Simulation summary

Formula; Space group; System; Theory; Remark; Result
β-gallium oxide; -; P_Ga, charge +2, on the Ga site with 4 O at 1.84 to 1.87 Å, atom: Ga with 6 O at 1.90 to 2.42 Å, 3.6 Å from the defect; r2SCAN; -; "Bader charge of Ga (ground state) 1.99 e; change in the Bader charge of Ga (from the perfect crystal) -0.01 e"
wurtzite GaN; P63mc; S on N's site next to a vacancy of Ga, charge -2; r2SCAN; -; Bader charge of Ga (mean over 2 atoms 3.8 Å from the defect's centre) 1.61 e
bare a-InGaZnO4 surface; -; "surface Ga atom (bonded to 4 O, and to O of the adsorbate; 1.6 Å below the adsorbate-free surface's top heavy atom) beside reacted H2O (split into OH (on Ga and In) and H (on O)), θ = 0.86 nm⁻²"; r²SCAN on r²SCAN+rVV10 geometries; "one small patch, and a learned potential made the glass; other products may be lower"; "Bader charge of Ga (ground state) 1.89 e; Bader charge of Ga (with the core hole, counting its charge) 2.26 e"
zinc-blende GaAs; F-43m; C on As's site next to interstitial H, charge 0, atom: Ga with 1 C at 2.04 Å and 3 As at 2.47 to 2.52 Å, 2.0 Å from the defect; r2SCAN; -; "Bader charge of Ga (ground state) 0.83 e; change in the Bader charge of Ga (from the perfect crystal) 0.16 e"